Simulation summary

compound  space group  system  method  remark  result
β-Si3N4  -  substitutional Hf on the Si site, 1×10²⁰ cm⁻³ of defects in the -2 charge state, neglecting phonon-carrier scattering  PBEsol (partly with r2SCAN force constants) + T-matrix and Boltzmann transport  the same calculation in r2SCAN missed its lab check on dopants that give free carriers; the defect's scattering is probably a little low; this method makes the pure crystal's conductivity far too high  average phonon-defect scattering rate at 2 THz 17 ns⁻¹; average phonon-defect scattering rate at 3 THz 420 ns⁻¹; average phonon-defect scattering rate at 4 THz 410 ns⁻¹; average phonon-defect scattering rate at 6 THz 250 ns⁻¹; average phonon-defect scattering rate at 8 THz 220 ns⁻¹; average phonon-defect scattering rate at 12 THz 190 ns⁻¹
rhombohedral ZnInGaO4  No. 160  substitutional Mn on the In site, ordered model, q = +1, spin moment 3 μ_B, without phonon-carrier scattering, n_def = 1×10²⁰ cm⁻³  PBEsol (partly with r2SCAN force constants) + T-matrix and Boltzmann transport  the same calculation in r2SCAN missed its lab check on dopants that give free carriers; the defect's scattering is probably a little low; leaves out scattering by the defect's spin or reorientation; the change in the bonds probably reaches beyond the atoms calculated; the real, disordered material conducts heat much less well  average phonon-defect scattering rate at 0.5 THz 0.015 ns⁻¹; average phonon-defect scattering rate at 1 THz 0.23 ns⁻¹; average phonon-defect scattering rate at 1.5 THz 1.2 ns⁻¹; average phonon-defect scattering rate at 2 THz 4.2 ns⁻¹; average phonon-defect scattering rate at 3 THz 27 ns⁻¹; average phonon-defect scattering rate at 4 THz 59 ns⁻¹
GaN  -  Fe interstitial, charge state +1, 3 unpaired electrons, free-carrier scattering neglected, defect concentration 1 × 10²⁰ cm⁻³  r2SCAN + T-matrix and Boltzmann transport  this method missed its lab check on dopants that give free carriers; the defect's scattering is probably a little low; leaves out scattering by the defect's spin or reorientation  average phonon-defect scattering rate at 1 THz 0.15 ns⁻¹; average phonon-defect scattering rate at 1.5 THz 0.92 ns⁻¹; average phonon-defect scattering rate at 2 THz 3.7 ns⁻¹; average phonon-defect scattering rate at 3 THz 45 ns⁻¹; average phonon-defect scattering rate at 4 THz 140 ns⁻¹; average phonon-defect scattering rate at 6 THz 90 ns⁻¹
ZnO  -  Fe interstitial, charge state +3, 5 unpaired electrons, free-carrier scattering neglected, defect concentration 1 × 10²⁰ cm⁻³  HSE06 (partly with r2SCAN force constants) + T-matrix and Boltzmann transport  the same calculation in r2SCAN missed its lab check on dopants that give free carriers; the defect's scattering is probably a little low; leaves out scattering by the defect's spin or reorientation; the longest shear waves are probably too slow  average phonon-defect scattering rate at 0.5 THz 0.25 ns⁻¹; average phonon-defect scattering rate at 1 THz 4.0 ns⁻¹
4H-SiC  No. 186  substitutional Mo on the Si site, 4H, Si(k) site, charge state +1, 1 unpaired electron, free-carrier scattering neglected, defect concentration 1×10²⁰ cm⁻³  HSE06 (partly with r2SCAN force constants) + T-matrix and Boltzmann transport  the same calculation in r2SCAN missed its lab check on dopants that give free carriers; the defect's scattering is probably a little low; leaves out scattering by the defect's spin or reorientation; rough, as its electronic state depends on the k-points; the force constants are rough  average phonon-defect scattering rate at 2 THz 1.0 ns⁻¹; average phonon-defect scattering rate at 3 THz 11 ns⁻¹; average phonon-defect scattering rate at 4 THz 290 ns⁻¹; average phonon-defect scattering rate at 6 THz 190 ns⁻¹; average phonon-defect scattering rate at 8 THz 110 ns⁻¹; average phonon-defect scattering rate at 12 THz 85 ns⁻¹
rutile SnO2  P42/mnm  Cu on Sn's site, charge -1, 2 unpaired electrons, no free-carrier scattering, 1e20 defects/cm³  HSE06 (partly with r2SCAN force constants) + T-matrix and Boltzmann transport  the same calculation in r2SCAN missed its lab check on dopants that give free carriers; the defect's scattering is probably a little low; leaves out scattering by the defect's spin or reorientation  average phonon-defect scattering rate at 1.5 THz 0.49 ns⁻¹; average phonon-defect scattering rate at 2 THz 1.6 ns⁻¹; average phonon-defect scattering rate at 3 THz 15 ns⁻¹; average phonon-defect scattering rate at 4 THz 44 ns⁻¹; average phonon-defect scattering rate at 6 THz 44 ns⁻¹; average phonon-defect scattering rate at 8 THz 40 ns⁻¹
cubic BN  No. 216  substitutional Fe on the B site, charge state -2, 3 unpaired electrons, free-carrier scattering neglected, defect concentration 1 × 10²⁰ cm⁻³  r2SCAN + T-matrix and Boltzmann transport  this method missed its lab check on dopants that give free carriers; the defect's scattering is probably a little low; leaves out scattering by the defect's spin or reorientation  average phonon-defect scattering rate at 3 THz 0.63 ns⁻¹; average phonon-defect scattering rate at 4 THz 3.0 ns⁻¹; average phonon-defect scattering rate at 6 THz 180 ns⁻¹; average phonon-defect scattering rate at 8 THz 170 ns⁻¹; average phonon-defect scattering rate at 12 THz 86 ns⁻¹; average phonon-defect scattering rate at 16 THz 150 ns⁻¹
monoclinic HfO2  P21/c  Mg on Hf's site, charge +1, 1 unpaired electron, no free-carrier scattering, 1e20 defects/cm³  HSE06 (partly with r2SCAN force constants) + T-matrix and Boltzmann transport  the same calculation in r2SCAN missed its lab check on dopants that give free carriers; the defect's scattering is probably a little low; leaves out scattering by the defect's spin or reorientation; the host's anharmonic force constants fit less well than usual  average phonon-defect scattering rate at 1.5 THz 18 ns⁻¹; average phonon-defect scattering rate at 2 THz 61 ns⁻¹; average phonon-defect scattering rate at 3 THz 92 ns⁻¹; average phonon-defect scattering rate at 4 THz 120 ns⁻¹; average phonon-defect scattering rate at 6 THz 140 ns⁻¹; average phonon-defect scattering rate at 8 THz 150 ns⁻¹
beta-Ga2O3  No. 12  substitutional Se on the O site, threefold-coordinated O site with two octahedral Ga neighbors, charge state +2, Se relaxed off-site, no free-carrier scattering, 1×10²⁰ defects/cm³  PBEsol (partly with r2SCAN force constants) + T-matrix and Boltzmann transport  the same calculation in r2SCAN missed its lab check on dopants that give free carriers; the defect's scattering is probably a little low; the longest shear waves are probably too slow  average phonon-defect scattering rate at 1 THz 3.2 ns⁻¹